Calculated properties

When Au substitutional at the S site of freestanding single-layer 2H-MoS₂ is calculated with HSE06, the most stable charge with Fermi level in mid gap is 0.00 e, the highest stable charge is 1 e and the lowest stable charge is -1 e.